Simulation summary

the Y(OH)$_{2}$(H$_{2}$O)-OY(OH)$_{2}$(H$_{2}$O) cluster model of Y$_{2}$O$_{3}$ in the second intermediate state of yttrium–oxygen bond scission by HF$_{2}$⁻ in water (3 further explicit waters, etchant at 1 mol/L, a path on which the metal first binds the new group; at this point: with the bond whole and a new group other than water on the metal) was studied in ωB97M-V/SMD//B3LYP-D4, where its Y–O(leaving group) Wiberg bond index equals 0.41, its IAO partial charge of the central Y equals 1.44 e and its q$_{IAO}$(leaving O) equals -0.87 e.
Within ωB97M-V/SMD//B3LYP-D4, the first intermediate in the aqueous cleavage of the Y-O bond of Y(OH)2(H2O)-OSi(OH)3 (a cluster model of a silicate of Y) by F⁻ (3 further explicit waters, etchant at 1 mol/L, a path on which the metal first binds the new group; at this point: with the bond whole and a new group other than water on the metal) is found to have an Y–O(leaving group) Wiberg bond index of 0.41, an IAO partial charge of the central Y of 1.41 e, a q$_{IAO}$(leaving O) of -1.04 e and a Wiberg bond index (WBI) for the new Y-F bond of 0.59.
YCl$_{2}$(H$_{2}$O)-OY(OH)$_{2}$(H$_{2}$O) in an aqueous medium (before any attack on the bond shown by the dash, its lowest tautomer has a proton moved) was studied in ωB97M-V/SMD//B3LYP-D4, where its Y–O(leaving group) Wiberg bond index equals 0.54, its IAO partial charge of the central Y equals 1.39 e, its q$_{IAO}$(leaving O) equals -0.82 e, its highest occupied MO energy equals -10.327 eV and its E(LUMO) (may correspond to a diffuse state) equals 0.377 eV.
the second transition state in the aqueous cleavage of the Y-O bond of YCl2(H2O)-OY(OH)2(H2O) (a cluster model of Y2O3) by H3PO4 (3 further explicit waters, etchant at 1 mol/L, a path on which the metal first binds the new group; at this point: H transfer) was studied in ωB97M-V/SMD//B3LYP-D4, where its Y–O(leaving group) Wiberg bond index equals 0.31, its IAO partial charge of the central Y equals 1.23 e and its q$_{IAO}$(leaving O) equals -0.76 e.
Within ωB97M-V/SMD//B3LYP-D4, the first intermediate in the aqueous cleavage of the Y-O bond of Y(OH)2(H2O)-OY(OH)2(H2O) (a cluster model of Y2O3) by HF2⁻ (3 further explicit waters, etchant at 1 mol/L, a path on which the metal first binds the new group; at this point: with the bond whole and a new group other than water on the metal) is found to have an Y–O(leaving group) Wiberg bond index of 0.41, an IAO partial charge of the central Y of 1.47 e, a q$_{IAO}$(leaving O) of -0.86 e and a Wiberg bond index (WBI) for the new Y-F bond of 0.59.
Within ωB97M-V/SMD//B3LYP-D4, the intermediate in the aqueous cleavage of the Y-O bond of Y(OH)2(H2O)-OY(OH)2(H2O) (a cluster model of Y2O3) by HCl (3 further explicit waters, etchant at 1 mol/L, its parts already together, a path on which the metal first binds the new group; at this point: with the bond whole and a new group other than water on the metal) is found to have an Y–O(leaving group) Wiberg bond index of 0.48, an IAO partial charge of the central Y of 1.39 e, a q$_{IAO}$(leaving O) of -0.83 e and a Wiberg bond index (WBI) for the new Y-Cl bond of 0.71.
Within ωB97M-V/SMD//B3LYP-D4, the transition state in the aqueous cleavage of the Y-O bond of Y(OH)F(H2O)-OY(OH)2(H2O) (a cluster model of Y2O3) by acid hydrolysis with H3O⁺ (3 further explicit waters, etchant at 1 mol/L, hydrolysis; at this point: Y-O breaks) is found to have an Y–O(leaving group) Wiberg bond index of 0.10, an IAO partial charge of the central Y of 1.57 e and a q$_{IAO}$(leaving O) of -0.87 e.
Within ωB97M-V/SMD//B3LYP-D4, the third transition state in the aqueous cleavage of the Y-O bond of Y(OH)2(H2O)-OY(OH)2(H2O) (a cluster model of Y2O3) by H3PO4 (3 further explicit waters, etchant at 1 mol/L, a path on which the metal first binds the new group; at this point: Y-O forms) is found to have an Y–O(leaving group) Wiberg bond index of 0.45, an IAO partial charge of the central Y of 1.47 e, a q$_{IAO}$(leaving O) of -0.83 e and a Wiberg index of the developing Y···O bond of 0.10.